First-principles data

With DFT (r2SCAN), we obtain for Fe on Al's site at the As core of the 90° Shockley partial in AlAs (F-43m) (Burgers vector 1/6⟨112⟩, line along ⟨110⟩, glide plane (111), core structure: glide set, with the double-period reconstruction, one defect per 16.1 Å of line) a distance between Fe and its closest neighboring atom at the core, charge -1 of 2.46 angstrom, a Löwdin atomic charge of Fe at the dislocation core (defect charge state -1) of 0.97 e, a Hirshfeld magnetic moment of Fe at the dislocation core in charge state -1 of 3.37 μ_B, a distance of the lowest-energy site from the dislocation core centre, charge state -1 of 0.8 angstrom and a ΔV/V (Voronoi) of its most favorable site in the clean core (q = -1) of 2.6 %.